Simulation summary

With DD-PBE0 on HSE06 geometries, we obtain for Pt on Ti's site in tetragonal SrTiO3 in I4/mcm (charge -1, spin 1/2, about C1 symmetry, nucleus: Ti with 6 O at 1.79 to 2.03 Å, 3.93 Å from the atom with the most spin) (remark: not checked against measurements; some of the distortion may be the host's own) a ⁴⁷Ti QCC of -26.6 MHz.